Simulation summary

compound & system & functional & remark & C 1s XPS binding energy referred to the vacuum level of the surface before adsorption and calibrated to a single measured peak [eV] \\
\hline
α-cristobalite SiO$_{2}$(101) with 4.9 Q³ silanols/nm² & C atom (in C6H15HfO3; bonded to H, O and 2 C; one of 2 alike) of the adsorbed product of the step O-Hf(OiPr)3* + H2O → O-Hf(OH)(OiPr)2* + iPrOH (earlier: Hf(OiPr)4 monomer binds at O-H and loses OiPr as iPrOH), at a coverage of 0.61/nm² & PBEsol ΔSCF on r2SCAN+rVV10 geometries & its lab check passed, but had no case like this; the product may have lower forms & 292.01 \\